First-principles data

Compound & System & Functional & Remark & Result \\
\hline
amorphous In2O3 & In atom (bonded to 6 O; 3.90 Å from the defect) at interstitial H (charge -1; as H on metal; nearest metals In at 1.9 Å, In at 2.0 Å, In at 2.8 Å, In at 3.3 Å and In at 3.6 Å) & LAK on r2SCAN geometries & such values missed their lab check, which had only other elements; a learned potential made the glass; usually not the lowest form at this charge & indium-115 quadrupolar coupling C_Q -190 MHz \\
a bilayer of HfSSe (Se-Hf-S from the bottom) on GaSe in AbbA AbC stacking & sites lettered from the bottom, anions in capitals, strained to a common lattice & DFT (LDA) & not checked against measurements & stacking energy ΔE referenced to AbbA BcA 68.27 meV per unit cell; distance from the top atomic plane of the lower layer to the bottom atomic plane of the upper layer 3.658 Å; change in electrostatic potential from the bottom vacuum to the top vacuum -90.2 mV \\